First-principles data

## single Pt_ad on clean W2N(001) (β-Mo2N type, tetragonal)
transition-state theory on rev-vdW-DF2 results
remark: the same calculation in r2SCAN+rVV10 missed its lab check on barriers; the surface is metastable, as it has a lower form
surface-diffusion hop rate per path, lowest-barrier direction, 25 °C: 9.2e-16 s⁻¹
surface-diffusion hop rate per path, lowest-barrier direction, 100 °C: 3e-10 s⁻¹
surface-diffusion hop rate per path, lowest-barrier direction, 250 °C: 0.00057 s⁻¹
surface-diffusion hop rate per path, lowest-barrier direction, 400 °C: 1.7 s⁻¹

## wurtzite AlN doped with Hf (6.25% of cation sites), charge-compensated by cation vacancies (2.08% of cation sites), (0001) film at 0% biaxial strain, one quasi-random Al44Hf3N48 cell
r2SCAN results
remark: the same calculation in r2SCAN+rVV10 missed its lab check
kt²: 8.5 %